Simulation summary

C1 N4 Ta3 W2 in P3m1 was studied in rVV10, where its E_f equals -0.68 eV/atom.

Within rVV10, C4H4TlI3N2 in P-1 (uniaxially strained by +1.5% along [010]) (remark: doubtful) is found to have a hole conductivity effective mass (directional harmonic mean) of 2.852 m0.